## hydroxylated w-ZnO(0001) with a bridging OH coverage of 5.6 nm⁻², C atom (bonded to 2 H, O and C) of intact adsorbed EtOH, adsorption density 0.92 nm⁻²
HSE06 ΔSCF on r²SCAN+rVV10 geometries results
remark: not checked against measurements; the slab has an unscreened polarization field; at best metastable, as a reacted form is lower; a bond of the surface opens
core-level C 1s binding-energy shift (relative to C bonded to 2 H, O and C in gaseous EtOH): -2.26 eV